Computed values

According to rev-vdW-DF2//r2SCAN+rVV10, the etch step (*Si)2SiBr2 + HBr(g) → (*Si)SiBr3 + *SiH (HBr breaking the Si-Si back bond; once the site has reacted with 1 HBr) on Si(111) surface with each topmost Si atom bonded to one H atom (1.15 nm² supercell) (remark: not checked against measurements) has an E<sub>ads</sub> = E(surface + reactant) − E(surface) − E(reactant) of -0.25 eV and a net energy change from non-interacting reactants to product at the preferred site among those tested of -0.35 eV.

At the PBEsol molecular dynamics level, one impact of a neutral 25 eV C atom on bare monoclinic HfO2(-111) (incident along the normal, aimed at a point 0.1 Å from the highest Hf atom, on a line that passes 1.69 Å from O at the top and 0.10 Å from Hf 0.9 Å below the top, slab at 0 K) (remark: not checked against measurements; one trajectory, not a mean) shows a kinetic energy of the scattered C of 16.14 eV and an E<sub>out</sub>/E<sub>in</sub> for reflected C of 64.5 %.

According to optB88-vdW//rev-vdW-DF2, the dissociation of adsorbed NH<sub>3</sub> into adsorbed NH<sub>2</sub> and H on the N-covered, Si-terminated NbSi<sub>2</sub>(10-12) surface (5.9 N nm⁻²) (1.53 nm² surface supercell) (remark: the same calculation in rev-vdW-DF2 missed its lab check on clean surfaces' barriers; the layer has a lower arrangement that the search missed; the surface itself rearranges; counts from the reactant's rearranged layer; the top may be too high, as its layer is in a higher form than the reactant's) has a change in transition-state energy from the clean surface, with both energies relative to the gas of -0.10 eV.

At the r²SCAN level, a Ga atom (bonded to 4 O; 3.43 Å from the defect) at an O vacancy (charge 0; the missing O was bonded to 1 Ga and 3 Zn; nearest metals Zn at 1.5 Å, Ga at 2.2 Å, Zn at 2.4 Å, Zn at 2.6 Å and Ga at 3.1 Å) in amorphous oxide with a metal composition of In:Ga:Zn = 1:3:6 (remark: not checked against measurements; a learned potential made the glass; it may ionize in a larger cell; with the core hole its sign may differ) shows a Ga 1s binding energy shift without final-state effects, relative to the Ga average in the defect-free film of 0.00 eV and an initial-state Ga 1s core-level shift (CLS) from the same atom's binding energy in the pristine structure of -0.19 eV.

At the DD-RSH-CAM level, K on Hf's site in HfZrO4 [Cmmm] (remark: a further charge may be stable) shows a maximum stable charge state of 1 e and a minimum stable charge q<sub>min</sub> of -3 e.

At the ωB97X-D3(BJ) level, the gas-phase reaction WF6 + Si(NH2)(OSiH3)3 → W(NH2)F5 + SiF(OSiH3)3 (second reactant: a molecular model of an amino group on oxide; surface modeled: silicon oxynitride) shows a 298 K reaction entropy at 1 bar of 3.9 J/(mol K) and a reaction zero-point energy change ΔE<sub>ZPE</sub> of 2.2 kJ/mol.

At the r2SCAN on HSE06 geometries level, the O<sub>i</sub>–Sn<sub>Ga</sub> pair in beta-gallium oxide (charge 0, spin 1/2, on the Ga site with 6 O at a mean 2.00 Å, about C1 symmetry, nucleus: Ga with 6 O at 1.93 to 2.10 Å, 2.77 Å from the atom with the most spin) (remark: this charge is never the stable one; the isotropic part lacks core polarization; in a test radical the isotropic part was over 25% off the all-electron value) shows an isotropic hf interaction constant a of ⁶⁹Ga of -18.4 MHz and a Ga-69 dipolar hyperfine constant A<sub>dip</sub> (A∥ = A<sub>iso</sub> + 2A_dip) of -0.46 MHz.

At the r2SCAN ΔSCF on HSE06 geometries level, an O atom (bonded to 3 Zr at 1.99 to 2.12 Å; 2.6 Å from the defect's centre; 1.5 Å into the amorphous ZrO2 from the interface) at an O vacancy (charge +2; 1.9 Å into the amorphous ZrO2 from the interface) in a stack of a-ZrO<sub>2</sub> on a-Al<sub>2</sub>O<sub>3</sub> (remark: atoms' shifts narrowly missed their lab check; one small model of the interface; includes a wider rearrangement of the stack; atoms move off their sites; the defect has rebonded away from its first site) shows an O 1s XPS peak shift toward higher binding energy from the average position inside the amorphous ZrO<sub>2</sub> before the defect is introduced of 0.65 eV.

According to r²SCAN, an O atom (bonded to 2 In and 2 Zn; 1.83 Å from the defect) at interstitial H (charge +1; as a hydroxyl; nearest metals In at 2.6 Å, In at 2.6 Å, In at 2.7 Å, Zn at 2.8 Å and Zn at 2.9 Å) in a-InZnO (In:Zn = 2:1) (remark: such values missed their lab check; a learned potential made the glass) has a ¹⁷O NMR quadrupolar coupling parameter C_Q of -1.74 MHz and a quadrupolar asymmetry parameter η<sub>Q</sub> of 0.42.

At the HSE06-D3(BJ)//r2SCAN+rVV10 with a ωB97M-V cluster correction level, the reaction O-H* + Si2Cl6 + NH3 → O-Si(SiCl3)Cl2* + NH3·HCl (first ligand exchange; SiCl3 = trichlorosilyl) on hydroxylated α-cristobalite SiO<sub>2</sub>(101) (single silanols, 4.9 OH/nm²) (1.63 nm² surface cell) (remark: not checked against measurements) shows a coadsorption energy of both molecules in the pre-reaction state, negative when bound of -1.40 eV.

At the ωB97X-D3(BJ) level, gaseous W(OOSi(OSiH3)3)F5 shows a μ of 4.42 D.

At the B3LYP-D4/C-PCM level, the fourth transition state in the aqueous cleavage of the Si-N bond of Si(CH2SiH3)(OH)2-NHSiH3 (a cluster model of SiCN) by F⁻ with NH4⁺ (3 further explicit waters, etchant at 1 mol/L, its parts already together, associative path; at this point: Si-N breaks) shows a distance between the central Si and the leaving N of 2.371 angstrom and an unsigned wavenumber of the imaginary mode of 123 cm-1.

According to r²SCAN, Si on Ga's site with added H near the interface of SiO2 on the polar faces of GaN (Ga-face GaN(0001)/SiO<sub>2</sub>, interface no. 1, 3.3 Å on the GaN side) (remark: one site in one model; not checked against measurements) has an energy of reaction for passivation, with the atomic chemical potential fixed by H<sub>2</sub> molecules and E<sub>F</sub> at the centre of the GaN band gap (negative if energy is released) of 0.81 eV.

At the transition-state theory on HSE06-D3(BJ)//r2SCAN+rVV10 level, the etch step (*N)2(*NH)SiH + HF(g) + HF(g) → (*N)2SiHF···*NH2 + HF(g) (HF adding across the Si-N back bond (to *NH), with a second HF as the proton's relay) on β-Si<sub>3</sub>N<sub>4</sub>(0001) with surface Si-H and NH densities of 6.0 and 6.0 nm⁻² (1.50 nm² supercell) (remark: r2SCAN+rVV10 missed its lab check on barriers; the products lie above the transition state) shows a log10(k/s⁻¹) for barrier crossing from the adsorbed state at 25 °C of 0.1, a log10(k/s⁻¹) for barrier crossing from the adsorbed state at 250 °C of 5.1 and a log10(k/s⁻¹) for barrier crossing from the adsorbed state at 600 °C of 7.7.

According to PBEsol ΔSCF on r2SCAN+rVV10 geometries, a C atom (in C7H11NZr; bonded to H, 2 C and Zr; one of 5 alike) of the adsorbed product of the step O-H* + O-Zr(C5H5)(NMe2)2* → (O)2Zr(C5H5)(NMe2)* + HNMe2 (earlier: ZrCp(NMe2)3 binds at O-H and loses NMe2 as HNMe2) on hydroxylated (-111) surface of monoclinic ZrO<sub>2</sub> with 4.5 bridging OH groups per nm² (adsorbate coverage of 0.75 per nm²) (remark: not checked against measurements; the product may have lower forms) has a ΔBE(C 1s) vs. gas-phase ZrCp(NMe2)3 C bonded to H, 2 C and Zr of -0.80 eV.

According to harmonic transition-state theory on r2SCAN+rVV10//rev-vdW-DF2, H<sub>2</sub>O* → OH* + H* on ethylbenzene-precovered Ru(10-15) (1.8 molecules/nm²) (1.69 nm² cell, PhEt: ethylbenzene) (remark: the same calculation in rev-vdW-DF2 missed its lab check on clean surfaces' barriers; any barrier to entering the layer is left out) has a log₁₀ of the reaction probability per gas-surface collision at 300 °C, without blocking by the layer of -1.3.